According to r²SCAN+rVV10, the etch step *Ta + *OH + HF(g) + H2O(g) → *Ta-F + H2O(g) + H2O(g) (HF turning OH into H2O, with H2O as the proton's relay) on a-Ta₂O₅ surface with OH coverage of 4.7 nm⁻² (at a site with one Ta that starts bonded to O at 1.88, O at 1.89, O at 1.90, O at 1.91 and O at 2.05 Å, 1.27 nm² cell) (remark: one patch of a glass that a learned potential made; the surface is metastable, as it has a lower form) has a new Ta-F bond length in the product of 1.86 Å.